When the helium interstitial in Hf6BaN9 in No. 2 is calculated with r²SCAN, the He binding energy (one added atom) is -0.27 eV, the volume change on inserting one He atom is 3.2 Å^3 and the change in total magnetization of the cell upon insertion of one He atom is 0.00 Bohr magnetons.

When the helium interstitial in Ta2Hf4RbN9 in No. 63 is calculated with r²SCAN, the He binding energy (one added atom) is -0.02 eV, the volume change on inserting one He atom is 0.9 Å^3 and the change in total magnetization of the cell upon insertion of one He atom is 0.00 Bohr magnetons.

We ran r²SCAN on the helium interstitial in VTaC in No. 156 and found that its He binding energy (one added atom) is -3.46 eV, its volume change on inserting one He atom is 4.8 Å^3 and its change in total magnetization of the cell upon insertion of one He atom is 0.00 Bohr magnetons.

We ran r²SCAN on the helium interstitial in Pd4Ce3H12 in No. 229 and found that its He binding energy (one added atom) is -0.18 eV, its volume change on inserting one He atom is 1.4 Å^3 and its change in total magnetization of the cell upon insertion of one He atom is 0.02 Bohr magnetons.

We ran r²SCAN on interstitial He in λ-Ta2O5 in Pbam (remark: in a cell of 28 atoms) and found that its He binding energy (one added atom) is -0.79 eV and its volume change on inserting one He atom is 1.1 Å^3.

When interstitial He in CaSc8SiS10 in P-1 is calculated with r²SCAN, the He binding energy (one added atom) is -0.34 eV, the volume change on inserting one He atom is 3.8 Å^3 and the change in total magnetization of the cell upon insertion of one He atom is 0.00 Bohr magnetons.

We ran r²SCAN on the helium interstitial in GeSiO4 in No. 5 and found that its He binding energy (one added atom) is -0.39 eV and its volume change on inserting one He atom is 15.3 Å^3.

We ran r²SCAN on the helium interstitial in Ga17Os6Sc6 in No. 225 and found that its He binding energy (one added atom) is -0.51 eV, its volume change on inserting one He atom is 8.1 Å^3 and its change in total magnetization of the cell upon insertion of one He atom is 0.00 Bohr magnetons.

We ran r²SCAN on interstitial He in Nb4Pt5Sn5 in I-4 (remark: in a cell of 14 atoms) and found that its He binding energy (one added atom) is -0.62 eV and its volume change on inserting one He atom is 2.3 Å^3.

When interstitial He in Zr2Al3C4 in P63/mmc is calculated with r²SCAN, the He binding energy (one added atom) is -2.06 eV, the volume change on inserting one He atom is 3.3 Å^3 and the change in total magnetization of the cell upon insertion of one He atom is 0.00 Bohr magnetons.

When the helium interstitial in Al7PtRhTi in No. 107 is calculated with r²SCAN (remark: in a cell of 20 atoms), the He binding energy (one added atom) is -1.43 eV and the volume change on inserting one He atom is 3.9 Å^3.

When the helium interstitial in Ti5Na2O11 in No. 12 is calculated with PBEsol, the He binding energy (one added atom) is -0.60 eV, the volume change on inserting one He atom is 4.4 Å^3 and the change in total magnetization of the cell upon insertion of one He atom is 0.00 Bohr magnetons.

When the helium interstitial in IrIn2O6 in No. 136 is calculated with r²SCAN, the He binding energy (one added atom) is -1.17 eV, the volume change on inserting one He atom is 0.7 Å^3 and the change in total magnetization of the cell upon insertion of one He atom is 0.00 Bohr magnetons.

When interstitial He in Zr6Cu3P8 in R-3m is calculated with r²SCAN, the He binding energy (one added atom) is -1.30 eV, the volume change on inserting one He atom is 4.8 Å^3 and the change in total magnetization of the cell upon insertion of one He atom is 0.00 Bohr magnetons.

When the helium interstitial in Pd2CaO5 in No. 63 is calculated with r²SCAN (remark: in a cell of 32 atoms), the He binding energy (one added atom) is -0.85 eV and the volume change on inserting one He atom is 7.5 Å^3.

We ran r²SCAN on interstitial He in BaZr4N6 in C2/c and found that its He binding energy (one added atom) is -0.14 eV, its volume change on inserting one He atom is 0.6 Å^3 and its change in total magnetization of the cell upon insertion of one He atom is 0.00 Bohr magnetons.

We ran r²SCAN on interstitial He in NbO in Pm-3m (remark: in a cell of 12 atoms) and found that its He binding energy (one added atom) is -1.09 eV and its volume change on inserting one He atom is 1.7 Å^3.

When the helium interstitial in Ti5HfC3 in No. 12 is calculated with r²SCAN, the He binding energy (one added atom) is -2.17 eV, the volume change on inserting one He atom is 2.4 Å^3 and the change in total magnetization of the cell upon insertion of one He atom is 0.00 Bohr magnetons.

When interstitial He in Sc3CuZn2N in Imma is calculated with r²SCAN, the He binding energy (one added atom) is -1.62 eV, the volume change on inserting one He atom is 2.4 Å^3 and the change in total magnetization of the cell upon insertion of one He atom is 0.00 Bohr magnetons.

When interstitial He in YCo3O6 in C2/m is calculated with r²SCAN, the He binding energy (one added atom) is -0.57 eV, the volume change on inserting one He atom is 2.3 Å^3 and the change in total magnetization of the cell upon insertion of one He atom is 0.00 Bohr magnetons.

When the helium interstitial in Zr2Sc4SiN8 in No. 12 is calculated with r²SCAN, the He binding energy (one added atom) is -0.60 eV, the volume change on inserting one He atom is 1.4 Å^3 and the change in total magnetization of the cell upon insertion of one He atom is 0.00 Bohr magnetons.

We ran r²SCAN on the helium interstitial in AlLu3N in No. 221 and found that its He binding energy (one added atom) is -2.60 eV, its volume change on inserting one He atom is 6.7 Å^3 and its change in total magnetization of the cell upon insertion of one He atom is 0.00 Bohr magnetons.

When the helium interstitial in Nb2Ta7NaC9 in No. 10 is calculated with r²SCAN, the He binding energy (one added atom) is -2.09 eV, the volume change on inserting one He atom is 4.6 Å^3 and the change in total magnetization of the cell upon insertion of one He atom is 0.00 Bohr magnetons.

We ran r²SCAN on the helium interstitial in MoNb4O13 in No. 25 and found that its He binding energy (one added atom) is 0.69 eV, its volume change on inserting one He atom is 3.1 Å^3 and its change in total magnetization of the cell upon insertion of one He atom is 0.00 Bohr magnetons.